Computed values

DFT-r2SCAN gives cubic tantalum (Ta) [Im-3m] (compression ∥ [111], all other σij = 0) (remark: past the first instability in r2SCAN) a shortest Ta-Ta distance (among the unstrained crystal's neighbours, at the highest stress) of 2 Å and a longest Ta-Ta distance (among the unstrained crystal's neighbours, at the highest stress) of 3.28 Å.